Computed values

With r2SCAN meta-GGA, we obtain for Mg3Pb4Se7 [C2/m] a computed E_gap of 1.10 eV.
With HSE06 hybrid DFT, we obtain for niobium germanide (Nb5Ge) [Cmmm, #65] a computed E_gap of 0.00 eV.
With r²SCAN+D3(BJ), we obtain for a two-dimensional structure of calcium cadmium iodide (Ca2CdI6) [P-31m, #162] (4-layer stack) (remark: doubtful: the cell may not be fully relaxed) a computed E_gap of 3.04 eV.
With HISS, we obtain for the intermetallic YCu4Zn2(101) surface [I4/mmm, #139] (3.9 Å thick film) a computed E_gap of 0.00 eV.
With DFT-LDA, we obtain for intermetallic TiRh2Al3 [P4/mmm, #123] a computed E_gap of 0.00 eV.
With mTASK, we obtain for PrZnSbO [P4/nmm, #129] a computed E_gap of 0.00 eV.
With HSE06 hybrid DFT, we obtain for Mg6S5Se [C222, #21] a computed E_gap of 4.26 eV.
With HSE06 hybrid DFT, we obtain for tin telluride (SnTe) [P6_3/mmc, #194] a computed E_gap of 0.00 eV. Measurements on SnTe (Fm-3m) find a band gap of 0.3 eV (0 K).